Simulation summary

[r²SCAN+rVV10//rev-vdW-DF2] reaction CuI* + Zn* → ZnI* + Cu* on Cu(111) (remark: this method puts whole depositions too far uphill; an adsorbate has partly split): ΔE_rxn (species adsorbed separately) = 0.19 eV
[r2SCAN meta-GGA] Ag diffusion along the Rh(111)/Ti-terminated TiN(111) coincidence interface, 16:13 heterointerface supercell, azimuthal angle 13.9°, misfit strain of -0.4% and -0.4% accommodated in TiN (remark: this method missed its lab check; an idealized interface): excess energy of Ag on a substitutional site over the most favorable Ag configuration there = 0.00 eV
[HSE06 hybrid DFT] MgO, (Ti_Mg + B_Mg) complex, charge +1, spin 1, about C1 symmetry, nucleus: O with 5 Mg at 2.05 to 2.13 Å and 1 Ti at 2.20 Å, 2.2 Å from the atom with the most spin: ¹⁷O A-tensor eigenvalue of smallest magnitude = 0.01 MHz, intermediate-magnitude principal value of the ¹⁷O hyperfine tensor = -0.67 MHz, principal component of A(¹⁷O) with the largest absolute value = 3.82 MHz, core correction A1c to the ¹⁷O Fermi-contact hyperfine coupling = 1.17 MHz
[r²SCAN on HSE06 geometries] wurtzite GaN (P63mc), Rh on Ga's site, charge -1, spin 3/2, about C3v symmetry, nucleus: N with 4 Ga at 1.95 to 1.96 Å, 3.24 Å from the atom with the most spin (remark: in a test radical the isotropic part was over 25% off the all-electron value): ¹⁴N Fermi contact hyperfine constant = 2.12 MHz, ¹⁴N anisotropic hyperfine constant b (A∥ = a + 2b) = 0.22 MHz
[HSE06 hybrid DFT] V_O near the SiO₂/Al₀.₂₅Ga₀.₇₅N interface on the polar faces of Al₀.₂₅Ga₀.₇₅N, within amorphous SiO₂, 1.0 Å from interface 1 (Al₀.₂₅Ga₀.₇₅N (0001), metal face, against SiO₂) (remark: one site in one model; a metastable level; this method missed its lab check): E(+1/0) − EV, with EV of Al₀.₂₅Ga₀.₇₅N = 1.85 eV
[r2SCAN meta-GGA] amorphous In-Ga-Zn oxide (In:Ga:Zn = 3:1:1), O atom (bonded to 3 In; 2.80 Å from the defect) at an O vacancy holding two H (charge 0; as two H on metals; the missing O was bonded to 1 In and 2 Ga; nearest metals Ga at 2.0 Å, Ga at 2.2 Å, In at 2.7 Å, In at 3.4 Å and In at 3.6 Å) (remark: not checked against measurements; a learned potential made the glass; with the core hole its sign may differ): initial-state ΔBE(O 1s) vs. the O mean in the defect-free film = -0.59 eV, change in the atom's initial-state O 1s binding energy on introducing the defect = 0.09 eV
[r²SCAN on HSE06 geometries] rutile GeO2 (P42/mnm), Zn on Ge's site, charge -1, spin 1/2, about D2h symmetry, nucleus: Ge with 6 O at 1.87 to 1.92 Å, 3.42 Å from the atom with the most spin, mean of 4 alike: CQ(⁷³Ge) = 12.1 MHz, Voronoi atomic spin population ρ = -0.001 electrons
[rev-vdW-DF2] SiH₃* → SiH₂* + H* on the Si/Ti-terminated C54-TiSi₂(131) surface (lattice parameters a < b < c) (remark: not checked against measurements): ΔE_rxn (species adsorbed separately) = -0.07 eV
[rev-vdW-DF2 with HSE06 band edges] tetragonal GaAlSb₂ (P4̄m2), point defect Ta_Al, ordered alloy, elemental reference states for all atomic chemical potentials (remark: not checked against measurements): defect formation energy at mid-gap = 3.17 eV, defect charge state q (EF at midgap) = 0.00 e
[CCSD(T)//ωB97X-D3(BJ)] gas-phase ion-pair formation e⁻ + HfCp(NH2)2 → HfCp(NH2)⁺ + NH2⁻ + e⁻ (remark: not checked against measurements): thermochemical threshold at 0 K = 9.68 eV
[r²SCAN on HSE06 geometries] baddeleyite (ZrO₂), vanadium replacing zirconium, charge 0, spin 1/2, about C1 symmetry, nucleus: O with 3 Zr at 2.07 to 2.17 Å, 2.69 Å from the atom with the most spin (remark: in a test radical the isotropic part was over 25% off the all-electron value): isotropic hyperfine interaction with the oxygen-17 nucleus = -5.68 MHz, ¹⁷O dipolar hyperfine coupling T (A∥ = a_iso + 2T) = -1.30 MHz
[r²SCAN with half a core hole] a-In-Ga-O (cation ratio In:Ga = 1:1), O atom (neighbours Ga at 1.84 Å (which has 4 O), In at 2.08 Å (5 O), In at 2.14 Å (5 O); 3.66 Å from the defect) at an O vacancy (charge +2; the missing O was bonded to 1 In and 2 Ga; nearest metals Ga at 1.7 Å, Ga at 1.8 Å, In at 2.1 Å, Ga at 2.9 Å and Ga at 3.2 Å) (remark: such values missed their lab check; a learned potential made the glass; includes a lasting rearrangement of the glass): O K-edge absorption onset shift relative to the same atom without the defect = 0.59 eV, shift in the center of gravity of the O K-edge absorption relative to the same atom without the defect = -0.12 eV
[r²SCAN+rVV10] a-SiCN:H with 21 at.% H (modeled as Si₄₆N₃₂C₂₆H₂₈), reaction Si-H + H2 → Si-H + H2 of one molecule with one Si-H bond, lowest-lying among such bonds considered (remark: barely checked against measurements; the glass is a bond-switching model; this glass's gap and easiest reactions may be those of defects; probably about 0.2 eV too low, to judge by coupled cluster on molecules): energy of the transition state with respect to the separated reactants (free molecule and glass) = 2.16 eV
[r²SCAN+rVV10] α-cristobalite SiO2(101) with 4.9 single silanols per nm², band of the Zr-O stretch of OH bonded to Hf and Zr (mixed with the Hf-O stretch of O bonded to Hf and Zr; one mode per cell) at the reacting site after the step Zr-O-H* + Hf(NMe2)4 → Zr-O-Hf(NMe2)3* + HNMe2 (earlier: ZrCl4 binds at O-H and loses Cl as HCl, then H2O replaces the grafted group's Cl with OH, releasing HCl (three times)), 1.6 nm² cell (remark: such values missed their lab check in r2SCAN+rVV10; the product may have lower forms; less sure, as it couples to atoms that were held): harmonic normal-mode frequency = 534 1/cm, harmonic wavenumber after deuteration (H → D) = 540 1/cm
[rev-vdW-DF2//r²SCAN+rVV10] amorphous HfO₂ with 6.7 F/nm², ligand transfer F* + AlCl3 → Cl* + AlFCl2, which hands Cl to a top Hf atom (originally bonded to 5 F and 1 O), 1.19 nm² surface cell (remark: not checked against measurements; one patch of a glass that a learned potential made; the surface is metastable, as it has a lower form): E_ads of the reactant prior to reaction (more negative = stronger binding) = -1.77 eV, ΔEr from isolated reactants to desorbed products = 0.01 eV, reaction energy with products still adsorbed, relative to the separated reactants = -1.69 eV, energy of the desorbed gaseous product relative to its adsorbed state = 1.70 eV
[r²SCAN+rVV10] Ag_3 on W(110)-(2×1)-O (0.5 ML, threefold hollow sites), prior to any reaction with the substrate (remark: this method missed its lab check): heaped or upright form energy, taken relative to the flat-lying form = 0.72 eV
[optB88-vdW//rev-vdW-DF2] BH₃* → BH₂* + H* on Ir(211) already carrying 14.6 × 10¹⁴ F adatoms/cm², surface cell area 1.09 nm² (remark: the same calculation in rev-vdW-DF2 missed its lab check on clean surfaces' barriers; the layer rearranges into a higher form than its reference, and a lower one may exist; the layer has a lower arrangement that the search missed; the barrier may be far too high, as the path may not begin at the reactant's lowest pose; the saddle has no imaginary mode on a rigid slab; the saddle is mainly another motion than the bond's breaking): forward activation barrier from the adsorbed reactant = 0.26 eV
[rev-vdW-DF2//r²SCAN+rVV10] ScF3(100) at its fivefold site, ligand transfer F* + BCl3 → Cl* + BFCl2, which hands Cl to a top Sc atom (originally bonded to 5 F), 1.62 nm² cell (remark: not checked against measurements): energy of the lowest-energy bound state located relative to the separated reactants = -1.59 eV, reaction energy from the most strongly bound state found to the separated products = 1.17 eV
[r2SCAN meta-GGA] cubic GaSb (F4̄3m), under [111] uniaxial tensile stress (remark: past the first instability in r2SCAN): lateral strain normal to both the tensile axis and [11̄0] at 15% elongation = -1.4 %, lateral strain normal to both the tensile axis and [11̄0] at 16% elongation = -1.4 %, lateral strain normal to both the tensile axis and [11̄0] at 17.5% elongation = -1.4 %, lateral strain normal to both the tensile axis and [11̄0] at 20% elongation = -1.3 %
[r²SCAN with a full core hole] amorphous In-Ga oxide (In:Ga = 1:2), O atom (neighbours Ga at 1.92 Å (which has 4 O), In at 2.05 Å (5 O), In at 2.14 Å (6 O)), defect-free, quenched sample 2, 1 eV broadening, energy scale calibrated to ZnO's measured peak (remark: not checked against measurements; a learned potential made the glass): cross section at the 1st of 3 maxima in the O K-edge NEXAFS spectrum = 0.85 Mb, maximum cross-section σ_max of O K-edge absorption peak 2 of 3 = 0.82 Mb, absolute height of the 3rd of 3 oxygen K-edge absorption peaks = 0.47 Mb
[RPBE//r²SCAN+rVV10] otherwise H-covered diamond(001)-2×1, reaction NH3(g) → NH2* + H* (dissociative adsorption) at the two atoms of one dimer (bare C and bare C), 1.01 nm² cell (remark: not checked against measurements): adsorption energy before reaction, E(adsorbed) − E(separated) = 0.00 eV, energy of the product relative to the separated reactants = -2.06 eV
[r²SCAN+rVV10] β-Si₃N₄(0001) (NH₂: 6.0 nm⁻², NH: 6.0 nm⁻²), etch step (*N)2(*NH)SiBr + HF(g) + H2O(g) → (*N)2SiBrF···*NH2 + H2O(g) (HF adding across the Si-N back bond (to *NH), with H2O as the proton's relay), 1.50 nm² surface cell (remark: this method missed its lab check on barriers; a proton is already shared or passed in the adsorbed state): forward barrier from the adsorbed state = 1.85 eV
[HSE06 on r²SCAN geometries] crystalline InAs (F-43m) containing 6.25 N_As impurities per hundred As sites (1.1×10²¹ cm⁻³), ordered doping with neutral centers, lattice parameters constrained to undoped r2SCAN+rVV10 values, excluding spin-orbit coupling (remark: not checked against measurements): theoretical band gap of the pristine host = 0.382 eV
[PBEsol on HSE06 geometries] wurtzite AlN (P63mc), Sr on Al's site, charge +1, spin 1, about Cs symmetry, nucleus: Al with 4 N at 1.85 to 1.90 Å, 1.9 Å from the atom with the most spin, mean of 4 alike (remark: the isotropic part lacks core polarization): ²⁷Al isotropic hyperfine coupling constant = -8.67 MHz, b(²⁷Al) = (A∥ − A_iso)/2 = 0.26 MHz